the Boltzmann equation for a metal (on r2SCAN's electron-phonon coupling, with PBEsol's spin-orbit correction) predicts that In6Pt4Ca (I-42m) has a r2SCAN electron mean free path at 300 K, including any spin-orbit correction of 4.4 nm, a ρ_ph(300 K) of 78.65 μΩ·cm, a r2SCAN resistivity of a square wire of width 8 nm at 300 K, including any spin-orbit correction of 105.4 μΩ·cm, an electron transport relaxation time τ_tr at 300 K (Drude model, r2SCAN, incl. any SOC correction) of 11.3 fs, a ratio of worst-direction to best-direction resistivity in r2SCAN, after any SOC correction of 1.14 and a lowest principal value of ρ_e-ph at 300 K from r2SCAN with any correction for spin-orbit interaction of 72.32 μΩ·cm.
HSE predicts that MgSn(BO3)2 (R-3) has a κ_L along the highest-κ_L direction (HSE06, 300 K) of 15.93 W/(m K).